| Formula | Symmetry | Method | Density of states within about 0.2 eV of the Fermi level [states/eV per atom] |
|---|---|---|---|
| rhombohedral HfZn3Ga3 | R-3m | r2SCAN+SOC | 0.254 |
| tetragonal Sr2CuO2Cl2 | I4/mmm | rev-vdW-DF2 | 0.124 |